DFT results

Formula	Case	Functional	Remark	Harmonic frequency [cm⁻¹]
low-cristobalite SiO2(101) (single-silanol coverage: 4.9 nm⁻²)	band of the Si-O stretch of O bonded to Mo and Si (mixed with the Mo-O stretch of O bonded to Mo and Si; one mode per cell) at the reacting site after the step O-MoCl4* + H2O → O-MoCl3(OH)* + HCl (earlier: MoCl5 binds at O-H and loses Cl as HCl), 1.6 nm² surface cell	rev-vdW-DF2	such values missed their lab check in r2SCAN+rVV10; the product may have lower forms	946